Simulation summary

WC predicts that HfFeAl5 (P4/mmm, No. 123) (at 10 GPa) has a theoretical band gap of 0.00 eV.